Computed values

* MoPdNi2Ge2 [P4mm], -0.5% uniaxial strain along [001]: rev-vdW-DF2 density of electronic states g(E) within roughly 0.2 eV on either side of the Fermi level 0.836 states/eV per atom